| formula | symmetry | functional | modulus of rigidity (G) [GPa] | E [GPa] |
|---|---|---|---|---|
| Ni8Zn | P-1 | r²SCAN+rVV10 | 100 | 258 |
| V3MoRu2 | P-3m1 | DFT (r2SCAN) | 119 | 311 |
| Sn16PdCa7O32 | No. 8 | DFT (r2SCAN) | 38 | 97 |
| CdAuZr | No. 194 | DFT (r2SCAN) | 44 | 117 |
| Hf3Si2 | P4/mbm | DFT (PBEsol) | 101 | 248 |
| RbB3O5 | No. 19 | DFT (r2SCAN) | 19 | 45 |
| half-Heusler ZnLiSb | - | DFT (r2SCAN) | 32 | 78 |
| VAl2O4 | No. 74 | r²SCAN+U | 111 | 285 |
| Zr2Ho3Sb3 | No. 193 | r²SCAN+rVV10 | 54 | 135 |
| marcasite-type RuP2 | - | DFT (r2SCAN) | 152 | 365 |
| SnZnCu2Te3Se | No. 1 | DFT (r2SCAN) | 25 | 65 |
| Ba3SbBO3 | P63/mmc | r²SCAN+rVV10 | 29 | 73 |
| Sc4BiS2 | Cmcm | DFT (r2SCAN) | 45 | 115 |
| PdLi2Br4 | No. 12 | r²SCAN+rVV10 | 13 | 32 |
| CuPd4Fe3 | No. 123 | DFT (r2SCAN) | 65 | 174 |
| Zn4CdTe5 | No. 156 | DFT (r2SCAN) | 22 | 56 |